{"formula": "the reaction CHC* → C2* + H* on Ru(0001) precovered with 3.9 O per nm²", "case": "1.02 nm² cell", "xc": "RPBE//rev-vdW-DF2", "remark": "the layer rearranges into a higher form than its reference, and a lower one may exist", "ETS − EIS, with the adsorbed reactant as initial state [eV]": 1.47, "activation energy of the reverse reaction from the separately adsorbed products [eV]": 0.63, "transition-state energy relative to that on the clean surface, both referenced to the gas phase [eV]": 0.77}
{"formula": "dissociation of adsorbed CH3CCH2 into CH3CCH* and H* on Si-terminated C54 TiSi2(111)", "xc": "RPBE//rev-vdW-DF2", "ETS − EIS, with the adsorbed reactant as initial state [eV]": 0.66}
{"formula": "elementary step Mo(CH2CHCH2)* + * → Mo(CH2CCH2)* + H* on Mo(111)", "xc": "optB88-vdW//rev-vdW-DF2", "remark": "the same calculation in rev-vdW-DF2 missed its lab check", "ETS − EIS, with the adsorbed reactant as initial state [eV]": 0.85}
{"formula": "H scission step SiH2OC(CH3)(CHC(CH3)(O))* → SiHOC(CH3)(CHC(CH3)(O))* + H* on the Co/Si termination of CoSi2(110)", "xc": "rev-vdW-DF2", "remark": "this method missed its lab check", "ETS − EIS, with the adsorbed reactant as initial state [eV]": 0.14}
{"formula": "bond scission in adsorbed Si3H8 yielding SiH3SiH2SiH2* + H* on the Ni/Si termination of NiSi(010) (Miller indices for b < a < c)", "xc": "optB88-vdW//rev-vdW-DF2", "remark": "the same calculation in rev-vdW-DF2 missed its lab check; an adsorbate has partly split; the barrier may be too low, as DFT didn't follow the whole path", "ETS − EIS, with the adsorbed reactant as initial state [eV]": 0.29}
{"formula": "reaction Cu(acac)2* → Cu(CH3C(O)CHC(CH2)O)(acac)* + H* on Al-terminated θ-CuAl2(001) precovered with 5.5 C2H5 per nm²", "case": "1.83 nm² cell, acac: acetylacetonate", "xc": "r²SCAN+rVV10//rev-vdW-DF2", "remark": "the same calculation in rev-vdW-DF2 missed its lab check on clean surfaces' barriers; the surface itself rearranges; it may split as it lands; the layer rearranges into a higher form than its reference, and a lower one may exist", "ETS − EIS, with the adsorbed reactant as initial state [eV]": 1.13}
{"formula": "Ti(CH3)Cl* → TiCl* + CH3* on the Al-terminated γ-TiAl (110) surface", "xc": "rev-vdW-DF2", "remark": "this method missed its lab check", "ETS − EIS, with the adsorbed reactant as initial state [eV]": 1.08}
{"formula": "reaction Ta(N(CH3)2)3(NH3)* → Ta(N(CH3)2)2(NH3)* + N(CH3)2* on N-terminated ε-TaN(10-11)", "xc": "r²SCAN+rVV10//rev-vdW-DF2", "remark": "the same calculation in rev-vdW-DF2 missed its lab check", "ETS − EIS, with the adsorbed reactant as initial state [eV]": 0.44}
{"formula": "reaction Ir(EtCp)(cod)* → Ir(cod)* + (EtCp)* on Ir(111) precovered with 1.2 (EtCp) per nm²", "case": "1.61 nm² cell, cod: 1,5-cyclooctadiene", "xc": "rev-vdW-DF2", "remark": "this method missed its lab check on clean surfaces' barriers; the barrier may be too high, as the path starts above the reactants' lowest state; the saddle is mainly another motion than the bond's breaking", "ETS − EIS, with the adsorbed reactant as initial state [eV]": 1.32}
{"formula": "reaction ScCl* → Sc* + Cl* on Al/Sc-terminated Al3Sc(111) precovered with 12.1 N per nm²", "case": "A = 1.16 nm²", "xc": "rev-vdW-DF2", "remark": "this method missed its lab check on clean surfaces' barriers; the surface itself rearranges; the layer has a lower arrangement that the search missed; the barrier may be too high, as the path starts above the reactants' lowest state; the layer rearranges into a higher form than its reference, and a lower one may exist; may include a further rebuilding of the surface", "ETS − EIS, with the adsorbed reactant as initial state [eV]": 1.31}
{"formula": "SiClF3* → SiClF2* + F* on the Si-terminated TaSi2(10-12) surface", "xc": "RPBE//rev-vdW-DF2", "remark": "the saddle is mainly another motion than the bond's breaking; the reactant is unbound in this method, so this means little", "ETS − EIS, with the adsorbed reactant as initial state [eV]": 1.01}
{"formula": "splitting of OCHNCHC(O)O* into co-products CHNCHO* and CO2* on the (111) face of copper", "xc": "optB88-vdW//rev-vdW-DF2", "remark": "the same calculation in rev-vdW-DF2 missed its lab check", "ETS − EIS, with the adsorbed reactant as initial state [eV]": 0.94}
{"formula": "SiHCl3_ad → SiCl3_ad + H_ad on IrSi (011) (Si-terminated, axes b < a < c)", "xc": "optB88-vdW//rev-vdW-DF2", "remark": "the same calculation in rev-vdW-DF2 missed its lab check", "ETS − EIS, with the adsorbed reactant as initial state [eV]": 0.09, "TS energy vs. gas-phase reactant [eV]": -0.46}
{"formula": "scission of HCN* into CN* and H* on Si-terminated MnP-type RhSi(011) (cell axes ordered b < a < c)", "xc": "r²SCAN+rVV10//rev-vdW-DF2", "remark": "the same calculation in rev-vdW-DF2 missed its lab check", "ETS − EIS, with the adsorbed reactant as initial state [eV]": 1.08, "TS energy vs. gas-phase reactant [eV]": -0.10}
{"formula": "reaction star-C4* → CCC* + C* on Si-terminated tetragonal MoSi2(112)", "case": "star-C4: three bare carbon atoms around a fourth", "xc": "RPBE//rev-vdW-DF2", "remark": "the surface itself rearranges", "ETS − EIS, with the adsorbed reactant as initial state [eV]": 0.82}
{"formula": "dissociation of adsorbed CH3CHCHC into adsorbed CH3CCHC and H on the Co/Si-terminated CoSi(100) surface", "xc": "RPBE//rev-vdW-DF2", "ETS − EIS, with the adsorbed reactant as initial state [eV]": 0.85}
{"formula": "SiCl2F2* → SiCl2F* + F* on the Si-terminated Mo5Si3(110) surface", "xc": "optB88-vdW//rev-vdW-DF2", "remark": "the same calculation in rev-vdW-DF2 missed its lab check", "ETS − EIS, with the adsorbed reactant as initial state [eV]": 0.99, "TS energy vs. gas-phase reactant [eV]": 0.55}
{"formula": "reaction Ta((CH3)3CN)(N(CH3)2)2* → Ta(N(CH3)2)2* + (CH3)3CN* on Al-terminated Al3Ta(110)", "xc": "RPBE//rev-vdW-DF2", "remark": "the saddle has no imaginary mode on a rigid slab", "ETS − EIS, with the adsorbed reactant as initial state [eV]": 1.49}
{"formula": "the reaction Rh(acac)(CO)2* → Rh(acac)(CO)* + CO* on Rh(111) precovered with 10.2 H per nm²", "case": "1.57 nm² cell, acac: acetylacetonate", "xc": "rev-vdW-DF2", "remark": "this method missed its lab check on clean surfaces' barriers", "ETS − EIS, with the adsorbed reactant as initial state [eV]": 0.29, "TS energy vs. gas-phase reactant [eV]": -2.62, "transition-state energy relative to that on the clean surface, both referenced to the gas phase [eV]": 0.42}
{"formula": "RuH(PF3)2_ads → Ru(PF3)2_ads + H_ads step on the Ru/Si-terminated surface of CsCl-type RuSi(110)", "xc": "RPBE//rev-vdW-DF2", "ETS − EIS, with the adsorbed reactant as initial state [eV]": 0.62}
{"formula": "the reaction CH3CH2CH3* → CH3CH2CH2* + H* on Ni-terminated δ-Ni2Si(100) (axes b < a < c)", "xc": "r²SCAN+rVV10//rev-vdW-DF2", "remark": "the same calculation in rev-vdW-DF2 missed its lab check", "ETS − EIS, with the adsorbed reactant as initial state [eV]": 0.85, "TS energy vs. gas-phase reactant [eV]": 0.15}
{"formula": "reaction chain-C6* → CCCCC* + C* on Al/Rh-terminated RhAl(110)", "case": "chain-C6: a chain of bare carbon atoms", "xc": "r²SCAN+rVV10//rev-vdW-DF2", "remark": "the same calculation in rev-vdW-DF2 missed its lab check", "ETS − EIS, with the adsorbed reactant as initial state [eV]": 2.63}
{"formula": "reaction CoH(tmeda)Cl* → Co(tmeda)Cl* + H* on Al/Co-terminated CoAl(110)", "case": "tmeda: tetramethylethylenediamine", "xc": "RPBE//rev-vdW-DF2", "remark": "the program warned about an electronic state", "ETS − EIS, with the adsorbed reactant as initial state [eV]": 0.32}
{"formula": "dissociation of adsorbed MoO(NH)Cl2 into adsorbed MoO(NH)Cl and Cl on Mo/N-terminated β-Mo2N(001)", "xc": "optB88-vdW//rev-vdW-DF2", "remark": "the same calculation in rev-vdW-DF2 missed its lab check; the program warned about an electronic state", "ETS − EIS, with the adsorbed reactant as initial state [eV]": 0.34}